First-principles data

amorphous phase of In-Ga-Zn-O with 3:2:1 cation stoichiometry, O atom (bonded to 4 In; 3.61 Å from the defect) at interstitial H (charge -1; as H on metal; nearest metals In at 1.9 Å, In at 1.9 Å, Zn at 2.3 Å, In at 2.7 Å and Ga at 3.3 Å)
functional: HSE06 on r2SCAN geometries
remark: such values missed their lab check; a learned potential made the glass; usually not the lowest form at this charge
quadrupole coupling C_Q of ¹⁷O: 1.12 MHz

amorphous Ga-Zn oxide (Ga:Zn = 5:1), O atom (bonded to 3 Ga; 3.04 Å from the defect) at an O vacancy holding one H (charge -1; as H on metal; the missing O was bonded to 3 Ga and 1 Zn; nearest metals Ga at 1.6 Å, Ga at 1.7 Å, Ga at 2.3 Å, Zn at 2.6 Å and Ga at 3.4 Å)
functional: LAK on r2SCAN geometries
remark: such values missed their lab check; a learned potential made the glass; metals trap two of the electrons
quadrupole coupling C_Q of ¹⁷O: 5.82 MHz

amorphous phase of In-Ga-Zn-O with 1:4:1 cation stoichiometry, O atom (neighbours Ga at 1.92 Å (which has 5 O), Ga at 1.95 Å (3 O), Zn at 2.04 Å (4 O), Ga at 2.14 Å (6 O); 2.47 Å from the defect) at an O vacancy holding two H (charge 0; as two H on metals; the missing O was bonded to 1 In, 1 Ga and 1 Zn; nearest metals Ga at 1.7 Å, Zn at 2.1 Å, In at 2.3 Å, Ga at 3.3 Å and Ga at 3.7 Å)
functional: DFT-r2SCAN
remark: such values missed their lab check; a learned potential made the glass
quadrupole coupling C_Q of ¹⁷O: -2.29 MHz
field-gradient asymmetry η: 0.70

amorphous Ga-Zn-O with Ga:Zn = 1:2, O atom (bonded to 4 Zn; 3.93 Å from the defect) at an O vacancy (charge 0; the missing O was bonded to 4 Zn; nearest metals Zn at 1.7 Å, Zn at 1.8 Å, Zn at 2.0 Å, Zn at 3.1 Å and Zn at 3.3 Å)
functional: LAK on r2SCAN geometries
remark: such values missed their lab check; a learned potential made the glass
quadrupole coupling C_Q of ¹⁷O: 5.35 MHz

amorphous In-Zn-O with In:Zn = 2:1, O atom (of a hydroxyl; neighbours In at 2.11 Å (which has 5 O), In at 2.28 Å (6 O); H at 0.994 Å; 0.99 Å from the defect) at interstitial H (charge +1; as a hydroxyl; nearest metals Zn at 2.5 Å, In at 2.6 Å, In at 2.6 Å, Zn at 2.7 Å and In at 2.8 Å)
functional: LAK on r2SCAN geometries
remark: such values missed their lab check; a learned potential made the glass; the sign means little, as η is near 1
quadrupole coupling C_Q of ¹⁷O: -4.58 MHz
field-gradient asymmetry η: 0.89

amorphous phase of In-Ga-Zn-O with 2:1:3 cation stoichiometry, O atom (bonded to 1 In, 1 Ga and 2 Zn; 3.38 Å from the defect) at an O vacancy (charge +2; the missing O was bonded to 1 Ga and 3 Zn; nearest metals Zn at 2.2 Å, Ga at 2.2 Å, Zn at 2.2 Å, Zn at 2.6 Å and Ga at 3.2 Å)
functional: DFT-r2SCAN
remark: such values missed their lab check; a learned potential made the glass; includes a lasting rearrangement of the glass; the sign means little, as η is near 1
quadrupole coupling C_Q of ¹⁷O: 2.84 MHz
field-gradient asymmetry η: 0.96

amorphous In-Zn-O with In:Zn = 1:5, O atom (bonded to 1 In and 3 Zn; 3.74 Å from the defect) at an O vacancy (charge +2; the missing O was bonded to 4 Zn; nearest metals Zn at 1.9 Å, Zn at 1.9 Å, Zn at 2.1 Å, Zn at 2.3 Å and Zn at 3.4 Å)
functional: HSE06 on r2SCAN geometries
remark: such values missed their lab check; a learned potential made the glass; includes a lasting rearrangement of the glass
quadrupole coupling C_Q of ¹⁷O: 1.46 MHz

amorphous In-Ga-O with In:Ga = 1:5, O atom (bonded to 2 In and 1 Ga at 1.86 to 2.18 Å), defect-free, quenched sample 5
functional: LAK on r2SCAN geometries
remark: such values missed their lab check; a learned potential made the glass
quadrupole coupling C_Q of ¹⁷O: 3.48 MHz

amorphous Ga-Zn-O with Ga:Zn = 1:1, O atom (bonded to 1 Ga and 2 Zn; to 1 Ga and 3 Zn without the defect; 3.28 Å from the defect) at an O vacancy (charge +2; the missing O was bonded to 2 Ga and 2 Zn; nearest metals Ga at 1.9 Å, Zn at 2.2 Å, Zn at 2.3 Å, Ga at 3.3 Å and Zn at 3.6 Å)
functional: DFT-r2SCAN
remark: such values missed their lab check; a learned potential made the glass; includes a lasting rearrangement of the glass; the sign means little, as η is near 1
quadrupole coupling C_Q of ¹⁷O: 3.88 MHz
field-gradient asymmetry η: 0.98

amorphous Ga-Zn-O with Ga:Zn = 2:1, O atom (neighbours Ga at 1.79 Å (which has 4 O), Ga at 1.95 Å (4 O), Zn at 1.99 Å (4 O); 2.53 Å from the defect) at an O vacancy holding one H (charge -1; as H on metal; the missing O was bonded to 3 Ga; nearest metals Ga at 1.5 Å, Ga at 2.0 Å, Zn at 2.7 Å, Ga at 2.8 Å and Zn at 3.4 Å)
functional: HSE06 on r2SCAN geometries
remark: such values missed their lab check; a learned potential made the glass; metals trap two of the electrons
quadrupole coupling C_Q of ¹⁷O: 6.11 MHz
field-gradient asymmetry η: 0.53

amorphous In-Zn-O with In:Zn = 1:2, O atom (bonded to 1 In and 3 Zn; 2.96 Å from the defect) at an O vacancy (charge 0; the missing O was bonded to 2 In and 2 Zn; nearest metals In at 1.8 Å, Zn at 1.8 Å, Zn at 2.5 Å, In at 2.7 Å and Zn at 3.1 Å)
functional: HSE06 on r2SCAN geometries
remark: such values missed their lab check; a learned potential made the glass
quadrupole coupling C_Q of ¹⁷O: -3.79 MHz

amorphous phase of In-Ga-Zn-O with 1:2:1 cation stoichiometry, O atom (bonded to 1 In, 1 Ga and 1 Zn at 1.84 to 2.08 Å), defect-free, quenched sample 7
functional: r2SCAN with semicore states
remark: such values missed their lab check; a learned potential made the glass
quadrupole coupling C_Q of ¹⁷O: 3.85 MHz

amorphous In-Zn-O with In:Zn = 1:3, O atom (bonded to 2 In and 1 Zn at 1.93 to 2.10 Å), defect-free, quenched sample 5
functional: r2SCAN with semicore states
remark: such values missed their lab check; a learned potential made the glass
quadrupole coupling C_Q of ¹⁷O: 5.42 MHz

amorphous In-Zn-O with In:Zn = 5:1, O atom (bonded to 4 In; 2.51 Å from the defect) at interstitial H (charge +1; as a hydroxyl; nearest metals In at 2.6 Å, In at 2.6 Å, In at 2.6 Å, In at 2.8 Å and Zn at 2.8 Å)
functional: DFT-r2SCAN
remark: such values missed their lab check; a learned potential made the glass; includes a lasting rearrangement of the glass; the sign means little, as η is near 1
quadrupole coupling C_Q of ¹⁷O: 1.39 MHz
field-gradient asymmetry η: 0.96

amorphous form of Ga₂O₃, O atom (bonded to 3 Ga; 3.18 Å from the defect) at interstitial H (charge -1; as H on metal; nearest metals Ga at 1.5 Å, Ga at 2.5 Å, Ga at 2.8 Å, Ga at 3.2 Å and Ga at 3.4 Å)
functional: DFT-r2SCAN
remark: such values missed their lab check; a learned potential made the glass; usually not the lowest form at this charge
quadrupole coupling C_Q of ¹⁷O: 5.09 MHz
field-gradient asymmetry η: 0.59

amorphous In-Ga-Zn oxide (In:Ga:Zn = 5:1:6), O atom (bonded to 1 In and 3 Zn; 3.12 Å from the defect) at an O vacancy holding two H (charge 0; as two H on metals; the missing O was bonded to 4 Zn; nearest metals Zn at 1.9 Å, Zn at 1.9 Å, Zn at 1.9 Å, Zn at 2.2 Å and Ga at 3.5 Å)
functional: DFT-r2SCAN
remark: such values missed their lab check; a learned potential made the glass
quadrupole coupling C_Q of ¹⁷O: -1.31 MHz
field-gradient asymmetry η: 0.79

amorphous In-Ga oxide (In:Ga = 2:1), O atom (bonded to 3 In at 2.07 to 2.17 Å), defect-free, quenched sample 4
functional: LAK on r2SCAN geometries
remark: such values missed their lab check; a learned potential made the glass
quadrupole coupling C_Q of ¹⁷O: 2.96 MHz

amorphous phase of In-Ga-Zn-O with 2:3:1 cation stoichiometry, O atom (bonded to 2 Ga and 1 Zn at 1.84 to 1.94 Å), defect-free, quenched sample 3
functional: LAK on r2SCAN geometries
remark: such values missed their lab check; a learned potential made the glass
quadrupole coupling C_Q of ¹⁷O: 4.12 MHz

amorphous In-Ga-O with In:Ga = 1:2, O atom (bonded to 3 Ga; 3.44 Å from the defect) at an O vacancy (charge 0; the missing O was bonded to 1 In and 2 Ga; nearest metals In at 1.7 Å, Ga at 1.8 Å, Ga at 2.8 Å, Ga at 3.1 Å and In at 3.3 Å)
functional: DFT-r2SCAN
remark: such values missed their lab check; a learned potential made the glass; includes a lasting rearrangement of the glass
quadrupole coupling C_Q of ¹⁷O: 6.05 MHz
field-gradient asymmetry η: 0.17

amorphous phase of In-Ga-Zn-O with 2:1:2 cation stoichiometry, O atom (bonded to 3 In and 1 Zn at 2.06 to 2.18 Å), defect-free, quenched sample 5
functional: r2SCAN with semicore states
remark: such values missed their lab check; a learned potential made the glass
quadrupole coupling C_Q of ¹⁷O: -2.04 MHz

amorphous Ga-Zn oxide (Ga:Zn = 1:5), O atom (bonded to 1 Ga and 2 Zn; to 1 Ga and 3 Zn without the defect; 3.60 Å from the defect) at interstitial H (charge +1; as a hydroxyl; nearest metals Zn at 2.4 Å, Zn at 2.5 Å, Zn at 2.5 Å, Zn at 2.6 Å and Zn at 2.8 Å)
functional: DFT-r2SCAN
remark: such values missed their lab check; a learned potential made the glass; includes a lasting rearrangement of the glass
quadrupole coupling C_Q of ¹⁷O: 3.96 MHz
field-gradient asymmetry η: 0.33

InGaZnO₄ in a low-density amorphous state at 5.24 g/cm³, O atom (bonded to 2 In and 2 Ga; to 2 In and 1 Ga without the defect; 2.57 Å from the defect) at an O vacancy holding two H (charge 0; as two H on metals; the missing O was bonded to 1 In, 1 Ga and 1 Zn; nearest metals Ga at 1.7 Å, Zn at 2.0 Å, In at 2.6 Å, Zn at 3.0 Å and In at 3.6 Å)
functional: LAK on r2SCAN geometries
remark: such values missed their lab check; a learned potential made the glass; includes a lasting rearrangement of the glass
quadrupole coupling C_Q of ¹⁷O: 3.69 MHz

amorphous phase of In-Ga-Zn-O with 1:3:6 cation stoichiometry, O atom (bonded to 1 Ga and 2 Zn; to 1 Ga and 3 Zn without the defect; 1.77 Å from the defect) at interstitial H (charge +1; as a hydroxyl; nearest metals Zn at 2.3 Å, Zn at 2.4 Å, Zn at 2.5 Å, Zn at 2.6 Å and In at 2.8 Å)
functional: LAK on r2SCAN geometries
remark: such values missed their lab check; a learned potential made the glass; includes a lasting rearrangement of the glass
quadrupole coupling C_Q of ¹⁷O: 4.65 MHz

amorphous phase of In-Ga-Zn-O with 3:1:1 cation stoichiometry, O atom (bonded to 3 In; 2.67 Å from the defect) at an O vacancy with one H 2.9 Å away (charge -1; as H on metal; the missing O was bonded to 2 In, 1 Ga and 1 Zn; the metals nearest to the vacant site are In at 1.4 Å, Ga at 1.7 Å, In at 2.5 Å, Zn at 2.5 Å and In at 3.6 Å)
functional: LAK on r2SCAN geometries
remark: such values missed their lab check; a learned potential made the glass; metals trap two of the electrons, and in HSE06 such forms are almost never as stable as charge +1
quadrupole coupling C_Q of ¹⁷O: 5.49 MHz

amorphous In-Ga oxide (In:Ga = 1:1), O atom (bonded to 2 In and 2 Ga; 2.65 Å from the defect) at an O vacancy holding one H (charge -1; as H on metal; the missing O was bonded to 1 In and 2 Ga; nearest metals Ga at 2.0 Å, Ga at 2.2 Å, In at 2.3 Å, In at 2.8 Å and In at 3.5 Å)
functional: LAK on r2SCAN geometries
remark: such values missed their lab check; a learned potential made the glass; metals trap two of the electrons, and in HSE06 such forms are almost never as stable as charge +1; includes a lasting rearrangement of the glass
quadrupole coupling C_Q of ¹⁷O: 3.01 MHz